Calculated properties

## Ge/AlAs0.75P0.25 on GaAs(110)
HSE06 with spin–orbit coupling results
remark: this method failed a lab check: barrier for electrons
conduction band offset ΔE$_{c}$ (positive if lower in Ge): -0.071 eV